Calculated properties

Q: What does PBEsol on r2SCAN+rVV10 geometries give for rutile TiO2–GeO2 with (101) superlattice ordering (stacking: 2/1 cation planes, applied stress: none, space group: P21/c, reference axes: ideal rutile cell) (remark: not checked against measurements)?
A: The mean Born dynamical charge of oxygen in the a direction is -2.59 e, the average Born effective charge of O along the b axis is -2.69 e and the site-averaged BEC of O along c is -3.09 e.

Task: estimate the transition-state theory on r2SCAN+rVV10 result for the reaction O-H* + GaMe3 → O-GaMe2* + CH4 (GaMe3 = trimethylgallium) on OH-terminated amorphous HfO2 (6.7 OH nm⁻²) (surface cell area 1.19 nm², p = 10 Pa) (remark: this method missed its lab check on sticking probabilities; one patch of a glass that a learned potential made).
Answer: log10 of the net rate per site in s⁻¹ at 150 °C, ignoring competing reactions 4.4, log10 of the net rate per site in s⁻¹ at 250 °C, ignoring competing reactions 4.2, log10 of the net rate per site in s⁻¹ at 350 °C, ignoring competing reactions 3.5 and log10 of the net rate per site in s⁻¹ at 450 °C, ignoring competing reactions 2.9

Q: What does HSE06 on r2SCAN geometries give for an O atom (bonded to 1 In and 2 Ga at 1.86 to 2.10 Å) in amorphous In-Ga-Zn oxide (In:Ga:Zn = 1:1:2) (defect-free, quenched sample 6) (remark: such values missed their lab check; a learned potential made the glass)?
A: The ¹⁷O quadrupole coupling constant (C_Q) is 6.15 MHz.

Task: estimate the a collision-limit estimate on ωB97M(2)//PBE0-D3(BJ) result for the gas-phase reaction TiCl3(OAc) → TiCl3 + OAc (remark: not checked against measurements).
Answer: upper-bound log10 k(p→∞) at 200 °C, with k in s⁻¹ -24.9, upper-bound log10 k(p→∞) at 300 °C, with k in s⁻¹ -17.2 and upper-bound log10 k(p→∞) at 400 °C, with k in s⁻¹ -11.8

Task: estimate the r²SCAN result for P at the Σ11 (113)[1-10] symmetric tilt grain boundary in fcc Cu (most stable interstitial site, one solute atom per 0.85 nm²) (remark: this method missed its lab check).
Answer: segregation energy relative to a substitutional site in bulk Cu (negative = favorable segregation) 0.42 eV

Q: What does ωB97X-D3(BJ) give for the gas-phase reaction HfCl4 + SiH3OSiOSiH3 → Hf(SiCl(OSiH3)2)Cl3 (second reactant: a molecular model of a twofold Si, which is a silylene; surface modeled: silica)?
A: The d(Hf–Cl) of the broken bond in the product is 3.80 Å, the Hf–Cl Mayer bond order in the product (broken bond) is 0.06, the r_Hf–Si (new bond, product geometry) is 2.68 Å, the Mayer's bond order for the new hafnium-silicon bond in the reaction product is 0.91, the r_Si–Cl (new bond, product geometry) is 2.09 Å and the Mayer's bond order for the new silicon-chlorine bond in the reaction product is 1.07.

Q: What does r2SCAN+rVV10//rev-vdW-DF2 give for atomic H adsorbed on Ru(0001) precovered with 5.9 Cl per nm² (1.02 nm² cell) (remark: the same calculation in rev-vdW-DF2 missed its lab check on clean surfaces)?
A: The E_form (ref. H2(g)) is -0.54 eV and the ΔE_ads relative to the clean surface (positive = weaker adsorption) is 0.19 eV.

Task: estimate the r²SCAN result for BaCu8P4 (space group No. 87) (r2SCAN lattice parameters and atomic positions).
Answer: ρλ along the a axis at constant λ 31.5 ×10⁻¹⁶ Ω m², c-axis ρ₀λ figure of merit in the constant-mean-free-path approximation 12.6 ×10⁻¹⁶ Ω m² and ρ×λ figure of merit (constant mean free path, from the isotropic average of the conductivity tensor) 20.9 ×10⁻¹⁶ Ω m²

Task: estimate the r2SCAN+rVV10 result for a Si dangling bond (backed by two Si and one Ge) near the interface of SiO2 on Si0.5Ge0.5(001) strained to Si (0.8 Å into the Si0.5Ge0.5 from interface 2, total charge 0, reaction: Si• + H2O → Si-OH + H) (remark: one path at one site in one model; the released atom ends up bonded, not free; not checked against measurements).
Answer: EIS − E(DB⁰) − E(H2O, gas) -0.13 eV, transition-state energy relative to the isolated neutral dangling bond and gas-phase H2O 0.91 eV and EFS relative to neutral DB + H2O(g) -0.73 eV

Q: What does optB88-vdW//rev-vdW-DF2 give for CHC adsorbed on Al/Rh-terminated RhAl(110) (remark: the same calculation in rev-vdW-DF2 missed its lab check)?
A: The formation energy ΔEf with respect to gaseous CH4 and H2 is 3.10 eV.

Task: estimate the HSE06+rVV10 on r2SCAN+rVV10 geometries result for one W atom on free-standing monolayer 1H-MoS2 with two S vacancies, one in each face and as close as they can be (remark: the same calculation in r2SCAN+rVV10 missed its lab check).
Answer: −ΔE_ads at the most stable site, relative to the free atom 5.42 eV, penetration transition-state energy vs. free atom -2.66 eV, most favourable site energy, adatom on the perfect sheet taken as zero -3.58 eV and ΔETS for passing through the sheet (ref. adatom on pristine sheet) -0.82 eV

Task: estimate the rev-vdW-DF2 on r2SCAN+rVV10 geometries result for single Mn atom on freestanding 1T-PtSe2 monolayer with one Se vacancy in the top Se layer (remark: not checked against measurements; the top is a crossing of two electronic states; from below, a trap on the path costs more to leave; leaving the opening costs more).
Answer: penetration barrier from above, relative to the landing site 1.75 eV and permeation barrier through the sheet from the lower side, relative to the adsorption site where the atom lands 0.50 eV